DFT results

According to DFT (r2SCAN), CoFe3N4 (space group No. 215) has an enthalpy of formation of -0.05 eV/atom. According to DFT (PBEsol), Ca4MgCo (space group No. 216) has a shear modulus G of 15 GPa and a Young's modulus of 38 GPa.